Calculated properties

formula  space group  case  method  result
Co2NiCu2  C2/m  +1% uniaxial strain along [010]  DFT (PBEsol)  cell parameter a 8.243 Å; lattice parameter b 2.491 Å; c-axis lattice parameter 6.071 Å; density 9.326 g/cm3; mean NN distance 2.414 Å; shortest Co–neighbor distance in the first coordination shell 2.357 Å
orthorhombic gold copper gallium sulfide (AuCu2GaS4)  Fmm2  -  DFT (r2SCAN)  density of electronic states g(E) within roughly 0.4 eV on either side of the Fermi level 0.582 states/eV per atom
tetragonal Pb3SnSe2Te2  P4/mmm  [110] axis strained uniaxially by +0.75%  BLYP  calculated direct band gap 0.244 eV
orthorhombic nickel germanide  Pnma  +2.4% shear deformation between [100] and [001]  DFT (r2SCAN)  mean NN distance 2.325 Å; shortest Ni–neighbor distance in the first coordination shell 2.307 Å; maximum first-shell bond length around nickel 2.840 Å